Simulation summary

With DFT-r2SCAN, we obtain for ZrMoP in P-62m, No. 189 an electrical resistivity along the a axis at 300 K of 75 uOhm cm and a c-axis resistivity at 300 K of 34 uOhm cm. Calculations on TaGe2 in P6_222, No. 180 with DFT-r2SCAN yield an electrical resistivity along the a axis at 300 K of 46 uOhm cm and a c-axis resistivity at 300 K of 41 uOhm cm. Measurements on it find a resistivity of 70.5 μΩ cm (298 K). With DFT-r2SCAN, we obtain for BaAu in Pnma, No. 62 an electrical resistivity along the a axis at 300 K of 58 uOhm cm, a 300 K resistivity in the b direction of 39 uOhm cm and a c-axis resistivity at 300 K of 57 uOhm cm. Calculations on HfAuGa in P-6m2 with PBEsol + SOC yield an electrical resistivity along the a axis at 300 K of 41 uOhm cm and a c-axis resistivity at 300 K of 72 uOhm cm. Calculations on Zr3Ga5 in Cmcm, No. 63 with DFT-r2SCAN yield an electrical resistivity along the a axis at 300 K of 48 uOhm cm, a 300 K resistivity in the b direction of 43 uOhm cm and a c-axis resistivity at 300 K of 32 uOhm cm. With PBEsol + SOC, we obtain for TiW3 in Immm, No. 71 an electrical resistivity along the a axis at 300 K of 9.1 uOhm cm, a 300 K resistivity in the b direction of 12 uOhm cm and a c-axis resistivity at 300 K of 16 uOhm cm. Calculations on NiPdP in P-62m, No. 189 with DFT-r2SCAN yield an electrical resistivity along the a axis at 300 K of 42 uOhm cm and a c-axis resistivity at 300 K of 41 uOhm cm. Calculations on AlTi3N2 MAX phase with DFT-r2SCAN yield an electrical resistivity along the a axis at 300 K of 61 uOhm cm and a c-axis resistivity at 300 K of 72 uOhm cm. With PBEsol + SOC, we obtain for Ag3SnTe4 in I-42m, No. 121 an electrical resistivity along the a axis at 300 K of 61 uOhm cm and a c-axis resistivity at 300 K of 64 uOhm cm. Calculations on L10 MnPd in P4/mmm, No. 123 with DFT-PBEsol yield an electrical resistivity along the a axis at 300 K of 12 uOhm cm and a c-axis resistivity at 300 K of 14 uOhm cm. Calculations on PtZn3 in I4/mmm, No. 139 with PBEsol + SOC yield an electrical resistivity along the a axis at 300 K of 9.1 uOhm cm and a c-axis resistivity at 300 K of 17 uOhm cm. With DFT-r2SCAN, we obtain for Tb2Pd2In in P4/mbm, No. 127 an electrical resistivity along the a axis at 300 K of 38 uOhm cm and a c-axis resistivity at 300 K of 31 uOhm cm. Calculations on YMn6Ge6 in P6/mmm, No. 191 with DFT-PBEsol yield an electrical resistivity along the a axis at 300 K of 61 uOhm cm and a c-axis resistivity at 300 K of 100 uOhm cm. Calculations on Ca4PtZn3 in Pmm2, No. 25 with PBEsol + SOC yield an electrical resistivity along the a axis at 300 K of 33 uOhm cm, a 300 K resistivity in the b direction of 20 uOhm cm and a c-axis resistivity at 300 K of 55 uOhm cm. With DFT-PBEsol, we obtain for ThFe4Al8 in I4/mmm an electrical resistivity along the a axis at 300 K of 33 uOhm cm and a c-axis resistivity at 300 K of 48 uOhm cm. Calculations on Zr2ZnN in Cmcm, No. 63 with DFT-r2SCAN yield an electrical resistivity along the a axis at 300 K of 48 uOhm cm, a 300 K resistivity in the b direction of 130 uOhm cm and a c-axis resistivity at 300 K of 89 uOhm cm. With DFT-r2SCAN, we obtain for V2H in I4_1/amd, No. 141 an electrical resistivity along the a axis at 300 K of 23 uOhm cm and a c-axis resistivity at 300 K of 32 uOhm cm. Calculations on Hf2V3Ir in R-3m, No. 166 with PBEsol + SOC yield an electrical resistivity along the a axis at 300 K of 25 uOhm cm and a c-axis resistivity at 300 K of 21 uOhm cm. With DFT-r2SCAN, we obtain for ScZnGe in P6_3/mmc, No. 194 an electrical resistivity along the a axis at 300 K of 26 uOhm cm and a c-axis resistivity at 300 K of 59 uOhm cm. With DFT-r2SCAN, we obtain for rhombohedral Ni3Se2 an electrical resistivity along the a axis at 300 K of 16 uOhm cm and a c-axis resistivity at 300 K of 18 uOhm cm. With DFT-r2SCAN, we obtain for La2Pd6Zn in P-3m1, No. 164 an electrical resistivity along the a axis at 300 K of 18 uOhm cm and a c-axis resistivity at 300 K of 8.4 uOhm cm. With DFT-r2SCAN, we obtain for YAgSn in P6_3mc, No. 186 an electrical resistivity along the a axis at 300 K of 25 uOhm cm and a c-axis resistivity at 300 K of 73 uOhm cm. With DFT-r2SCAN, we obtain for Y2PSe in R-3m, No. 166 an electrical resistivity along the a axis at 300 K of 16 uOhm cm and a c-axis resistivity at 300 K of 24 uOhm cm. With DFT-r2SCAN, we obtain for Ti2MnPt in P4/mmm an electrical resistivity along the a axis at 300 K of 22 uOhm cm and a c-axis resistivity at 300 K of 38 uOhm cm.